DFT results

Compound, System, Method, Remark, Result
"Si0.5Ge0.5(100)-(2×1), with one Cl on each dimer atom", "etch step (*Ge)(*GeCl)(*Si)SiCl + H(g) → Si-H-Ge, with the radical bridging the two atoms whose bond has parted (H• breaking the Si-Ge back bond, from the Si side), 1.22 nm² cell", RPBE//r2SCAN+rVV10, not checked against measurements; one random arrangement of the alloy; the product isn't quite the equation's, "ΔE (separated reactants → product, best site) -0.75 eV"
4H-SiC(0001) with a single hydrogen atom chemisorbed on each first-layer Si atom, "etch step (*C)3Si• + CCl4(g) → (*C)3SiCl + CCl3(g) (the dangling bond taking Cl from CCl4), 0.98 nm² cell", r2SCAN+rVV10, not checked against measurements; on the hexagonally stacked one of this polytype's two terraces, "ΔE_rxn with reactants and products at infinite separation -2.04 eV; reaction energy ΔE_r (free reactants to adsorbed products, desorption excluded) -2.31 eV; desorption energy of the gas-phase product 0.27 eV"
bond-breaking step that turns adsorbed CH₃N(CH)CH₃ into adsorbed CH₃N(CH)CH₂ plus hydrogen adatom on Al/Ru-terminated RuAl(110), -, RPBE//rev-vdW-DF2, not checked against measurements, energy of reaction with all species adsorbed separately -0.20 eV
dissociation of adsorbed cyclo[CCHCHCHCHCH] into cyclo[CCCHCHCHCH]* and H* on Pt(111), -, optB88-vdW//rev-vdW-DF2, not checked against measurements, energy of reaction with all species adsorbed separately -0.06 eV